Calculated properties

EtSH adsorbed on hydroxylated monoclinic HfO2(-111), with 2.3 terminal OH, 2.3 bridging OH and 2.3 H2O per nm², associative (non-dissociative) adsorption at 0.76 nm⁻²
functional: r²SCAN+rVV10
minimum S-Hf distance between adsorbate S and surface Hf: 2.87 Å